{"compound": "rhombohedral LaCuO3", "method": "PBEsol+DMFT", "largest persistent d-electron local moment in the paramagnet [Bohr magnetons]": 0.103, "maximum short-time (τ = 0) d-shell moment [Bohr magnetons]": 0.941, "mass enhancement m*/m": 1.315}
{"compound": "BeMg3S4", "space_group": "P-43m", "method": "PBEsol", "computed electronic band gap [eV]": 3.44}